Computed values

CdTe, vacant tellurium site, charge 0, atom: Cd with 1 Cd at 2.82 Å and 3 Te at 2.99 to 3.14 Å, 2.0 Å from the defect
functional: r²SCAN ΔSCF
remark: such values missed their lab check, which had only other elements
change in cadmium 3d binding energy from its perfect-crystal value: -0.27 eV
initial-state contribution to the Cd 3d core-level shift relative to the perfect crystal: -0.23 eV
core-hole screening component of the cadmium 3d XPS chemical shift vs. the defect-free crystal: -0.04 eV